DFT results

Formula, Space group, Functional, Result
MgZr2Cu6, P6/mmm, r2SCAN, "CIELAB lightness L* 80; CIELAB a* 7; CIELAB b* (+ yellow, − blue) 4; C* 8"
Pb7SBr12, R-3, r2SCAN+rVV10, EFG tensor eigenvalue Vzz for S 0.37 ×10²¹ V/m²; EFG asymmetry (S) 0.00; absolute value of the nuclear quadrupole coupling constant of sulfur 0.614 MHz; highest nuclear quadrupole resonance frequency of sulfur 0.307 MHz